Simulation summary

| Compound | Case | Theory | Wiberg bond index of the Si–Cl bond to the leaving group | Central Si atomic charge (IAO) [e] | IAO charge on the leaving Cl [e] | Forming-bond Si–F Wiberg index |
|---|---|---|---|---|---|---|
| first transition state in the aqueous cleavage of the Si-Cl bond of SiH(SiH3)2-Cl (a cluster model of silicon after a halogen's etch) by HF | 3 further explicit waters, etchant at 1 mol/L, associative path; at this point: Si-F forms and 2 H transfers | ωB97M-V/SMD//B3LYP-D4 | 0.66 | 0.44 | -0.47 | 0.15 |